Simulation summary

| formula | space group | case | functional | remark | result |
|---|---|---|---|---|---|
| CoSi | P213 | free-standing 1.1 nm thick (100) film, 20 atomic layers, both faces Co/Si-terminated and cut 0.87 Å above the next Co/Si layer, with 5.2 F atoms/nm² adsorbed in an ordered layer on the top face | r2SCAN | magnetic here, unlike the bulk, perhaps spuriously; functionals differ widely on its moments | maximum atomic magnetic moment 0.85 Bohr magnetons; lowest signed atom-resolved magnetic moment (positive along the largest moment) -0.48 Bohr magnetons; summed site magnetic moments Σm_i per 21-atom cell 0.59 Bohr magnetons |
| a-In-Zn-O (cation ratio In:Zn = 1:2) | - | Zn atom (bonded to 4 O at 1.93 to 2.09 Å), quenched, defect-free, sample ID 1 | r2SCAN | such values missed their lab check; a learned potential made the glass | ⁶⁷Zn quadrupolar coupling constant C_Q 22.3 MHz; electric-field-gradient (EFG) asymmetry η 0.88 |
| non-crystalline HfO2 with 6.7 surface OH groups per square nanometer | - | reaction O-[C3H7Cl2Si]* + Hf(NMe2)4 → O-Hf(NMe2)3* + [C3H7Cl2Si]NMe2* (Hf(NMe2)4 = tetrakis(dimethylamido)hafnium) at a full inhibitor layer of trichloro(propyl)silane (bound by Si(nPr)Cl3 + H* → SiC3H7Cl2* + HCl; 2.5 per nm²), slab cell with a surface area of 1.19 nm² | ωB97M-V//r²SCAN+rVV10 | not checked against measurements; one patch of a glass that a learned potential made | ETS relative to the separated reactants 1.43 eV; reaction barrier from the adsorbed state 2.49 eV |
| chlorine-covered silicon (111) surface | - | reaction SiH2(g) + Cl* → SiH2Cl* (insertion in a surface bond) at a surface Si atom, lateral cell area of 1.15 nm² | r²SCAN+rVV10 | a structure isn't fully relaxed; other bonds change too | zero-point vibrational energy (ZPVE) correction to the adsorption energy of the reactant before it reacts 0.16 eV |
| initially clean Ir(111) after adsorption of 11.8 H atoms per nm² | - | reaction H(g) → H(surface), A = 0.76 nm² per surface cell | rev-vdW-DF2//r²SCAN+rVV10 | r2SCAN+rVV10 missed its lab check | ΔEr averaged over coverage from 0 to this value -2.83 eV |
| adsorbate-free cubic-phase TaN(100) with structural distortion | - | surface Ta atom (bonded to 5 N, and to In of the adsorbate; 0.6 Å below the adsorbate-free surface's top heavy atom) beside reacted InMe3 (split into CH3In (on Ta) and 2 × CH3 (on Ta)), adsorbed at an areal density of 0.65/nm² | PBEsol ΔSCF on r²SCAN+rVV10 geometries | its lab check passed, but had no case like this; the thin slab distorts; the surface is metastable, as it has a lower form; the slab is probably too thin, so it may be 0.4 eV off; its calibration, in a metal, may not carry over; other products may be lower | Fermi-referenced Ta 4f7/2 XPS binding energy calibrated to a single measured peak 23.61 eV |
| *SiH2F → *SiH2 + *F on C54-TiSi2(111) (Si-terminated) | - | - | harmonic transition-state theory on r²SCAN+rVV10//rev-vdW-DF2 | the same calculation in rev-vdW-DF2 missed its lab check on barriers | log10 kf(200 °C) in s⁻¹ 8.7; log10 kf(300 °C) in s⁻¹ 9.4; log10 kf(400 °C) in s⁻¹ 9.9; log10 of the site-normalized backward rate constant in s⁻¹ at unit coverages, 300 °C 9.8 |
| aqueous conversion of [Co(NH3)3(OH)]⁺ (tetrahedral, quartet) to [Co(NH3)3(OH)(H2O)]⁺ (square pyramidal, doublet) | - | water in the balanced reaction taken as liquid | PBE0-D3(BJ)/SMD//B3LYP-D4 with no outer waters | not checked against measurements | standard ΔG at 25 °C 73.9 kJ mol⁻¹ |
| a-HfO2/a-In2O3 heterojunction | - | IF2 | r2SCAN | one small model of the interface; the same calculation in HSE06 missed its lab check | valence band discontinuity, Ev of amorphous In2O3 minus Ev of amorphous HfO2 -0.04 eV; E_CBM(a-HfO2) − E_CBM(a-In2O3) 3.36 eV |
| low quartz (SiO2) | - | N_O, charge +1, spin 1, about C1 symmetry, nucleus: O with 2 Si at 1.59 to 1.64 Å, 2.6 Å from the atom with the most spin | PBEsol on HSE06 geometries | HSE06, which gave the structure, may spread the hole too far | isotropic hyperfine interaction with the oxygen-17 nucleus -4.30 MHz; anisotropic ¹⁷O hyperfine coupling constant b (A∥ = a + 2b) -7.26 MHz; ¹⁷O quadrupole coupling constant -4.48 MHz; spin-up minus spin-down electron count in the atom's Voronoi cell 0.093 electrons |
| cubic Cu | Fm-3m | foreign W atom on the (111) crystal face, close-packed A step (square microfacet), unreconstructed vicinal (557) surface, terrace width 12.4 Å, one W per 7.6 Å of step length | RPBE on rescaled PBEsol geometries | not checked against measurements | energy gain on moving from the preferred terrace site to the preferred step site (positive if more stable at the step) 0.25 eV; shift in step-edge energy per unit length for terrace-to-step transfer of tungsten -32 meV/Å; log10 of the step-to-terrace site occupancy ratio (most stable site of each, dilute Boltzmann estimate at 25 °C) 4.2; log10 of the step-to-terrace site occupancy ratio (most stable site of each, dilute Boltzmann estimate at 200 °C) 2.7; log10 of the step-to-terrace site occupancy ratio (most stable site of each, dilute Boltzmann estimate at 400 °C) 1.9 |
| the reaction SiHN(C(CH3)(NCH3))(CH3)* → SiN(C(CH3)(NCH3))(CH3)* + H* on Rh(111) | - | - | r²SCAN+rVV10//rev-vdW-DF2 | the same calculation in rev-vdW-DF2 missed its lab check; no saddle, as the path falls straight to the products; the slab's lower magnetic state isn't used | energy barrier of the proposed pathway from the adsorbed reactant 0.01 eV |
| an adatom of Co on free-standing monolayer 2H-MoTe2 | - | - | rev-vdW-DF2 | - | stable defect charge q (EF = midgap) 0.00 e |
| amorphous In-Ga-Zn-O (In:Ga:Zn = 2:3:1) | - | O atom (bonded to 2 In and 1 Ga; 3.16 Å from the defect) (the higher in coupling of 2 such) at interstitial H (charge +1; as a hydroxyl; nearest metals In at 2.7 Å, In at 2.8 Å, In at 2.9 Å, In at 2.9 Å and In at 3.0 Å) | LAK on r²SCAN geometries | such values missed their lab check; a learned potential made the glass | ¹⁷O QCC (C_Q) 5.84 MHz |
| amorphous In-Ga-Zn-O (In:Ga:Zn = 4:2:3) | - | Zn atom (bonded to 4 O at 1.90 to 2.09 Å), quenched, defect-free, sample ID 5 | r2SCAN | such values missed their lab check; a learned potential made the glass | ⁶⁷Zn quadrupolar coupling constant C_Q -32.4 MHz; electric-field-gradient (EFG) asymmetry η 0.66 |
| InGaZnO4 (amorphous, low density, 5.24 g/cm³) | - | In atom (bonded to 6 O at 2.07 to 2.24 Å), quenched, defect-free, sample ID 1 | r2SCAN | such values missed their lab check, which had only other elements; a learned potential made the glass | C_Q(¹¹⁵In) 186 MHz; electric-field-gradient (EFG) asymmetry η 0.84 |
| bare ruthenium(0001) | - | reaction IiPr → C9H15N2* + H* (by C-H scission; IiPr = 1,3-diisopropylimidazol-2-ylidene), slab cell with a surface area of 1.01 nm² | rev-vdW-DF2//r²SCAN+rVV10 | not checked against measurements | E(adsorbed products) − E(separated reactants), with the surface annealed -2.94 eV |
| He–Cu pair (neutral atoms, isolated) | - | lowest electronic state found, relative to the separated-atom limit | scalar-relativistic Hartree-Fock | not checked against measurements | interaction energy at a separation of 2 Å 0.666 eV; interaction energy at a separation of 2.2 Å 0.530 eV; interaction energy at a separation of 2.4 Å 0.333 eV; interaction energy at a separation of 2.6 Å 0.210 eV; interaction energy at a separation of 2.8 Å 0.131 eV |
| the gas-phase dissociative electron attachment e⁻ + InMe2(O2CH) → InMe2⁻ + O2CH | - | - | B2GP-PLYP-D3(BJ)//ωB97X-D3(BJ) | not checked against measurements | thermochemical reaction threshold ΔE(0 K) 3.59 eV |
| gas-phase reaction Si(NMe2)2(OiPr)2 → Si(NMe2)2(OiPr) + OiPr | - | - | a collision-limit estimate on ωB97M(2)//PBE0-D3(BJ) | not checked against measurements | upper-limit estimate of log10(k∞ / s⁻¹) at T = 200 °C -36.9; upper-limit estimate of log10(k∞ / s⁻¹) at T = 300 °C -26.8; upper-limit estimate of log10(k∞ / s⁻¹) at T = 400 °C -19.6 |
| monoclinic ZrHfO4 | Pc | V_O, polar orthorhombic phase, Hf and Zr in alternate (001) planes, charge -1, spin 1/2, on the O site with 2 Hf and 2 Zr at a mean 2.19 Å, about C1 symmetry, nucleus: O with 2 Zr at 2.01 to 2.22 Å and 1 Hf at 2.08 Å, 2.22 Å from the atom with the most spin | HSE06 | - | ¹⁷O principal hyperfine coupling constant (smallest in magnitude) -6.07 MHz; ¹⁷O HFC principal value Aii (second largest in magnitude) -6.29 MHz; largest-magnitude principal value of the ¹⁷O hyperfine tensor -15.7 MHz; core correction A1c to the ¹⁷O Fermi-contact hyperfine coupling 2.05 MHz |
| monoclinic WO3 | P21/c | Mg_i | DD-RSH-CAM | a lower state may be missing; a less sure level; this method missed its lab check | (2+/+) charge transition level above the VBM 3.45 eV; (2+/+) charge transition level below the CBM 0.42 eV |
| amorphous In-Ga-Zn-O (In:Ga:Zn = 3:1:1) | - | Zn atom (bonded to 5 O; 2.06 Å from the defect) at an O vacancy holding one H (charge -1; as H on metal; the missing O was bonded to 2 In and 2 Zn; nearest metals Ga at 1.6 Å, In at 1.6 Å, Zn at 2.1 Å, Ga at 3.2 Å and Zn at 3.4 Å) | r2SCAN | not checked against measurements; a learned potential made the glass; it may ionize in a larger cell; metals trap two of the electrons, and in HSE06 such forms are almost never as stable as charge +1; without the cell's charged background, about 0.2 eV higher per unit of positive charge; with the core hole its sign may differ | initial-state ΔBE(Zn 1s) vs. the Zn mean in the defect-free film -0.18 eV; ΔEB(Zn 1s, initial state) with respect to the same site in the defect-free cell -0.32 eV |
| monoclinic As2Se3 | C2/m | Cr_i | r²SCAN+rVV10 | - | Bader charge of the Cr atom in charge state +3 1.23 e; Bader charge of the Cr atom in charge state +2 1.13 e; Bader charge of the Cr atom in charge state -1 1.15 e |